DFT results

crystal & symmetry & method & result \\
\hline
Bi4InSe7 & P-3m1 & PBEsol + spin-orbit coupling & temperature coefficient of resistivity at 300 K 0.34 % per K; volume resistivity at 77 K 190 μΩ·cm; resistivity of a 8 nm nanowire along the most favorable of the three axes at 300 K 710 μΩ·cm; electronic mean free path λ at T = 300 K weighted by contribution to the current 1.0 nm; transport relaxation time τtr (Drude model, 300 K) 1.6 fs; electronic thermal conductivity from the Wiedemann–Franz law at 300 K 0.90 W/(m·K) \\
TiTaN & P3m1 & r2SCAN & temperature coefficient of resistivity at 300 K 0.43 % per K; volume resistivity at 77 K 1.9 μΩ·cm; resistivity of a 8 nm nanowire along the most favorable of the three axes at 300 K 39 μΩ·cm; electronic mean free path λ at T = 300 K weighted by contribution to the current 12 nm; transport relaxation time τtr (Drude model, 300 K) 22 fs; electronic thermal conductivity from the Wiedemann–Franz law at 300 K 38 W/(m·K) \\
AuMg₂Sr & No. 63 & r2SCAN & temperature coefficient of resistivity at 300 K 0.36 % per K; volume resistivity at 77 K 3.2 μΩ·cm; resistivity of a 8 nm nanowire along the most favorable of the three axes at 300 K 26 μΩ·cm; electronic mean free path λ at T = 300 K weighted by contribution to the current 11 nm; transport relaxation time τtr (Drude model, 300 K) 15 fs; electronic thermal conductivity from the Wiedemann–Franz law at 300 K 41 W/(m·K) \\
Ga₁₀NiPr₃ & No. 47 & r2SCAN & temperature coefficient of resistivity at 300 K 0.35 % per K; volume resistivity at 77 K 7.1 μΩ·cm; resistivity of a 8 nm nanowire along the most favorable of the three axes at 300 K 45 μΩ·cm; electronic mean free path λ at T = 300 K weighted by contribution to the current 8.2 nm; transport relaxation time τtr (Drude model, 300 K) 11 fs; electronic thermal conductivity from the Wiedemann–Franz law at 300 K 20 W/(m·K) \\
D022 Ga₃Nb & - & r2SCAN & temperature coefficient of resistivity at 300 K 0.38 % per K; volume resistivity at 77 K 3.1 μΩ·cm; resistivity of a 8 nm nanowire along the most favorable of the three axes at 300 K 65 μΩ·cm; electronic mean free path λ at T = 300 K weighted by contribution to the current 28 nm; transport relaxation time τtr (Drude model, 300 K) 43 fs; electronic thermal conductivity from the Wiedemann–Franz law at 300 K 29 W/(m·K) \\
SnNi₂Sc₂ & No. 127 & PBEsol + spin-orbit coupling & temperature coefficient of resistivity at 300 K 0.36 % per K; volume resistivity at 77 K 4.3 μΩ·cm; resistivity of a 8 nm nanowire along the most favorable of the three axes at 300 K 19 μΩ·cm; electronic mean free path λ at T = 300 K weighted by contribution to the current 4.8 nm; transport relaxation time τtr (Drude model, 300 K) 10 fs; electronic thermal conductivity from the Wiedemann–Franz law at 300 K 27 W/(m·K) \\
Ga₃Rh & No. 63 & r2SCAN & temperature coefficient of resistivity at 300 K 0.35 % per K; volume resistivity at 77 K 6.4 μΩ·cm; resistivity of a 8 nm nanowire along the most favorable of the three axes at 300 K 45 μΩ·cm; electronic mean free path λ at T = 300 K weighted by contribution to the current 5.1 nm; transport relaxation time τtr (Drude model, 300 K) 7.3 fs; electronic thermal conductivity from the Wiedemann–Franz law at 300 K 22 W/(m·K) \\
Au₂Mg₂Ba & No. 139 & PBEsol + spin-orbit coupling & temperature coefficient of resistivity at 300 K 0.35 % per K; volume resistivity at 77 K 3.7 μΩ·cm; resistivity of a 8 nm nanowire along the most favorable of the three axes at 300 K 30 μΩ·cm; electronic mean free path λ at T = 300 K weighted by contribution to the current 9.8 nm; transport relaxation time τtr (Drude model, 300 K) 14 fs; electronic thermal conductivity from the Wiedemann–Franz law at 300 K 41 W/(m·K) \\
TiTe₂ & No. 166 & PBEsol + spin-orbit coupling & temperature coefficient of resistivity at 300 K 0.35 % per K; volume resistivity at 77 K 11 μΩ·cm; resistivity of a 8 nm nanowire along the most favorable of the three axes at 300 K 55 μΩ·cm; electronic mean free path λ at T = 300 K weighted by contribution to the current 3.8 nm; transport relaxation time τtr (Drude model, 300 K) 7.1 fs; electronic thermal conductivity from the Wiedemann–Franz law at 300 K 12 W/(m·K) \\
HfAu & P4/nmm & PBEsol + spin-orbit coupling & temperature coefficient of resistivity at 300 K 0.35 % per K; volume resistivity at 77 K 3.5 μΩ·cm; resistivity of a 8 nm nanowire along the most favorable of the three axes at 300 K 29 μΩ·cm; electronic mean free path λ at T = 300 K weighted by contribution to the current 8.3 nm; transport relaxation time τtr (Drude model, 300 K) 15 fs; electronic thermal conductivity from the Wiedemann–Franz law at 300 K 41 W/(m·K) \\
Sn₄Ni₃ & No. 12 & r2SCAN & temperature coefficient of resistivity at 300 K 0.36 % per K; volume resistivity at 77 K 2.3 μΩ·cm; resistivity of a 8 nm nanowire along the most favorable of the three axes at 300 K 21 μΩ·cm; electronic mean free path λ at T = 300 K weighted by contribution to the current 12 nm; transport relaxation time τtr (Drude model, 300 K) 15 fs; electronic thermal conductivity from the Wiedemann–Franz law at 300 K 56 W/(m·K) \\
ScZnSn & P63/mmc & PBEsol + spin-orbit coupling & temperature coefficient of resistivity at 300 K 0.36 % per K; volume resistivity at 77 K 3.6 μΩ·cm; resistivity of a 8 nm nanowire along the most favorable of the three axes at 300 K 60 μΩ·cm; electronic mean free path λ at T = 300 K weighted by contribution to the current 16 nm; transport relaxation time τtr (Drude model, 300 K) 31 fs; electronic thermal conductivity from the Wiedemann–Franz law at 300 K 32 W/(m·K) \\
orthorhombic WP₂ & - & PBEsol + spin-orbit coupling & temperature coefficient of resistivity at 300 K 0.42 % per K; volume resistivity at 77 K 3.5 μΩ·cm; resistivity of a 8 nm nanowire along the most favorable of the three axes at 300 K 64 μΩ·cm; electronic mean free path λ at T = 300 K weighted by contribution to the current 15 nm; transport relaxation time τtr (Drude model, 300 K) 25 fs; electronic thermal conductivity from the Wiedemann–Franz law at 300 K 19 W/(m·K) \\
SrAu3Ge & P4/nmm & r2SCAN & temperature coefficient of resistivity at 300 K 0.34 % per K; volume resistivity at 77 K 14 μΩ·cm; resistivity of a 8 nm nanowire along the most favorable of the three axes at 300 K 55 μΩ·cm; electronic mean free path λ at T = 300 K weighted by contribution to the current 2.6 nm; transport relaxation time τtr (Drude model, 300 K) 3.0 fs; electronic thermal conductivity from the Wiedemann–Franz law at 300 K 13 W/(m·K) \\
PtLaSi₂ & No. 63 & PBEsol + spin-orbit coupling & temperature coefficient of resistivity at 300 K 0.38 % per K; volume resistivity at 77 K 3.2 μΩ·cm; resistivity of a 8 nm nanowire along the most favorable of the three axes at 300 K 32 μΩ·cm; electronic mean free path λ at T = 300 K weighted by contribution to the current 8.1 nm; transport relaxation time τtr (Drude model, 300 K) 12 fs; electronic thermal conductivity from the Wiedemann–Franz law at 300 K 31 W/(m·K) \\
YScAu4 & P4/mmm & r2SCAN & temperature coefficient of resistivity at 300 K 0.35 % per K; volume resistivity at 77 K 2.3 μΩ·cm; resistivity of a 8 nm nanowire along the most favorable of the three axes at 300 K 28 μΩ·cm; electronic mean free path λ at T = 300 K weighted by contribution to the current 15 nm; transport relaxation time τtr (Drude model, 300 K) 21 fs; electronic thermal conductivity from the Wiedemann–Franz law at 300 K 62 W/(m·K) \\
Bi₂SbTe & No. 166 & PBEsol + spin-orbit coupling & temperature coefficient of resistivity at 300 K 0.34 % per K; volume resistivity at 77 K 4.8 μΩ·cm; resistivity of a 8 nm nanowire along the most favorable of the three axes at 300 K 37 μΩ·cm; electronic mean free path λ at T = 300 K weighted by contribution to the current 5.7 nm; transport relaxation time τtr (Drude model, 300 K) 4.8 fs; electronic thermal conductivity from the Wiedemann–Franz law at 300 K 34 W/(m·K) \\
Zr₃MgN & No. 221 & r2SCAN & temperature coefficient of resistivity at 300 K 0.38 % per K; volume resistivity at 77 K 4.9 μΩ·cm; resistivity of a 8 nm nanowire along the most favorable of the three axes at 300 K 56 μΩ·cm; electronic mean free path λ at T = 300 K weighted by contribution to the current 5.1 nm; transport relaxation time τtr (Drude model, 300 K) 11 fs; electronic thermal conductivity from the Wiedemann–Franz law at 300 K 22 W/(m·K) \\
Ni₂Y₃Ge₃ & No. 63 & r2SCAN & temperature coefficient of resistivity at 300 K 0.36 % per K; volume resistivity at 77 K 7.6 μΩ·cm; resistivity of a 8 nm nanowire along the most favorable of the three axes at 300 K 52 μΩ·cm; electronic mean free path λ at T = 300 K weighted by contribution to the current 7.2 nm; transport relaxation time τtr (Drude model, 300 K) 15 fs; electronic thermal conductivity from the Wiedemann–Franz law at 300 K 16 W/(m·K) \\
ZrAs₂ & No. 62 & r2SCAN & temperature coefficient of resistivity at 300 K 0.37 % per K; volume resistivity at 77 K 7.3 μΩ·cm; resistivity of a 8 nm nanowire along the most favorable of the three axes at 300 K 82 μΩ·cm; electronic mean free path λ at T = 300 K weighted by contribution to the current 16 nm; transport relaxation time τtr (Drude model, 300 K) 28 fs; electronic thermal conductivity from the Wiedemann–Franz law at 300 K 14 W/(m·K) \\
GaZr₄N₂ & No. 63 & r2SCAN & temperature coefficient of resistivity at 300 K 0.40 % per K; volume resistivity at 77 K 4.5 μΩ·cm; resistivity of a 8 nm nanowire along the most favorable of the three axes at 300 K 28 μΩ·cm; electronic mean free path λ at T = 300 K weighted by contribution to the current 6.2 nm; transport relaxation time τtr (Drude model, 300 K) 12 fs; electronic thermal conductivity from the Wiedemann–Franz law at 300 K 19 W/(m·K) \\
AgLuSi & No. 189 & r2SCAN & temperature coefficient of resistivity at 300 K 0.37 % per K; volume resistivity at 77 K 10 μΩ·cm; resistivity of a 8 nm nanowire along the most favorable of the three axes at 300 K 65 μΩ·cm; electronic mean free path λ at T = 300 K weighted by contribution to the current 13 nm; transport relaxation time τtr (Drude model, 300 K) 32 fs; electronic thermal conductivity from the Wiedemann–Franz law at 300 K 11 W/(m·K) \\
L12 ZrRh3 & Pm-3m & r2SCAN & temperature coefficient of resistivity at 300 K 0.36 % per K; volume resistivity at 77 K 1.7 μΩ·cm; resistivity of a 8 nm nanowire along the most favorable of the three axes at 300 K 19 μΩ·cm; electronic mean free path λ at T = 300 K weighted by contribution to the current 7.3 nm; transport relaxation time τtr (Drude model, 300 K) 11 fs; electronic thermal conductivity from the Wiedemann–Franz law at 300 K 62 W/(m·K) \\
SnPd₂ & No. 62 & PBEsol + spin-orbit coupling & temperature coefficient of resistivity at 300 K 0.34 % per K; volume resistivity at 77 K 4.2 μΩ·cm; resistivity of a 8 nm nanowire along the most favorable of the three axes at 300 K 31 μΩ·cm; electronic mean free path λ at T = 300 K weighted by contribution to the current 7.9 nm; transport relaxation time τtr (Drude model, 300 K) 11 fs; electronic thermal conductivity from the Wiedemann–Franz law at 300 K 36 W/(m·K) \\
KCu4Se3 & P4/mmm & r2SCAN & temperature coefficient of resistivity at 300 K 0.34 % per K; volume resistivity at 77 K 18 μΩ·cm; resistivity of a 8 nm nanowire along the most favorable of the three axes at 300 K 87 μΩ·cm; electronic mean free path λ at T = 300 K weighted by contribution to the current 4.4 nm; transport relaxation time τtr (Drude model, 300 K) 12 fs; electronic thermal conductivity from the Wiedemann–Franz law at 300 K 9.0 W/(m·K) \\
CsCl-type HgLu & - & PBEsol + spin-orbit coupling & temperature coefficient of resistivity at 300 K 0.34 % per K; volume resistivity at 77 K 6.3 μΩ·cm; resistivity of a 8 nm nanowire along the most favorable of the three axes at 300 K 37 μΩ·cm; electronic mean free path λ at T = 300 K weighted by contribution to the current 4.9 nm; transport relaxation time τtr (Drude model, 300 K) 7.3 fs; electronic thermal conductivity from the Wiedemann–Franz law at 300 K 26 W/(m·K) \\
Rh₃YSi₂ & No. 74 & r2SCAN & temperature coefficient of resistivity at 300 K 0.37 % per K; volume resistivity at 77 K 3.9 μΩ·cm; resistivity of a 8 nm nanowire along the most favorable of the three axes at 300 K 26 μΩ·cm; electronic mean free path λ at T = 300 K weighted by contribution to the current 17 nm; transport relaxation time τtr (Drude model, 300 K) 28 fs; electronic thermal conductivity from the Wiedemann–Franz law at 300 K 32 W/(m·K) \\
HfTi2O & Cmmm & PBEsol + spin-orbit coupling & temperature coefficient of resistivity at 300 K 0.40 % per K; volume resistivity at 77 K 2.4 μΩ·cm; resistivity of a 8 nm nanowire along the most favorable of the three axes at 300 K 27 μΩ·cm; electronic mean free path λ at T = 300 K weighted by contribution to the current 7.5 nm; transport relaxation time τtr (Drude model, 300 K) 17 fs; electronic thermal conductivity from the Wiedemann–Franz law at 300 K 32 W/(m·K) \\
IrMgTb₄ & No. 216 & r2SCAN & temperature coefficient of resistivity at 300 K 0.34 % per K; volume resistivity at 77 K 52 μΩ·cm; resistivity of a 8 nm nanowire along the most favorable of the three axes at 300 K 280 μΩ·cm; electronic mean free path λ at T = 300 K weighted by contribution to the current 1.9 nm; transport relaxation time τtr (Drude model, 300 K) 7.2 fs; electronic thermal conductivity from the Wiedemann–Franz law at 300 K 3.1 W/(m·K) \\
LaNi2AsN & Cmcm & r2SCAN & temperature coefficient of resistivity at 300 K 0.39 % per K; volume resistivity at 77 K 4.8 μΩ·cm; resistivity of a 8 nm nanowire along the most favorable of the three axes at 300 K 48 μΩ·cm; electronic mean free path λ at T = 300 K weighted by contribution to the current 4.3 nm; transport relaxation time τtr (Drude model, 300 K) 13 fs; electronic thermal conductivity from the Wiedemann–Franz law at 300 K 19 W/(m·K) \\
YbAuBi & P63mc & r2SCAN & temperature coefficient of resistivity at 300 K 0.34 % per K; volume resistivity at 77 K 20 μΩ·cm; electronic mean free path λ at T = 300 K weighted by contribution to the current 13 nm; transport relaxation time τtr (Drude model, 300 K) 19 fs; electronic thermal conductivity from the Wiedemann–Franz law at 300 K 8.5 W/(m·K); ωp 1.7 eV \\
CuNiMg₄La₂ & No. 38 & r2SCAN & temperature coefficient of resistivity at 300 K 0.35 % per K; volume resistivity at 77 K 8.4 μΩ·cm; resistivity of a 8 nm nanowire along the most favorable of the three axes at 300 K 44 μΩ·cm; electronic mean free path λ at T = 300 K weighted by contribution to the current 5.9 nm; transport relaxation time τtr (Drude model, 300 K) 13 fs; electronic thermal conductivity from the Wiedemann–Franz law at 300 K 17 W/(m·K) \\